Compound  System  Functional  Remark  Result
dissociation of adsorbed AlHI₂ into AlI₂* and H* on Al-terminated NiAl(100)  -  rev-vdW-DF2  -  transition-state Al–H bond length for the bond being broken 2.62 Å; abs(ν_imag) at the TS, rigid slab 62 1/cm; net QTAIM charge on the adsorbate in the transition state -1.33 e; ZPVE correction to the forward barrier height -0.02 eV
surface reaction AlH(CH₃)₂(ads) → Al(CH₃)₂(ads) + H(ads) on Al/Ir-terminated IrAl(110) initially covered with 9.8 F adatoms per nm²  slab area 1.02 × 10⁻¹⁴ cm² per cell  rev-vdW-DF2  the layer has a lower arrangement that the search missed; the saddle has no imaginary mode on a rigid slab; the surface itself rearranges; the layer rearranges into a higher form than its reference, and a lower one may exist; the search may have missed a lower arrangement of the layer; may include a further rebuilding of the surface  transition-state Al–H bond length for the bond being broken 2.85 Å; net QTAIM charge on the adsorbate in the transition state 1.20 e; ZPVE correction to the forward barrier height -0.07 eV
reaction AlH3(N(CH3)3)* → AlH2(N(CH3)3)* + H* on Al/Rh-terminated RhAl(110) precovered with 3.0 CH2CHCH2 per nm²  slab area 1.01 × 10⁻¹⁴ cm² per cell  rev-vdW-DF2  -  transition-state Al–H bond length for the bond being broken 2.68 Å; abs(ν_imag) at the TS, rigid slab 392 1/cm; net QTAIM charge on the adsorbate in the transition state 0.50 e; ZPVE correction to the forward barrier height -0.05 eV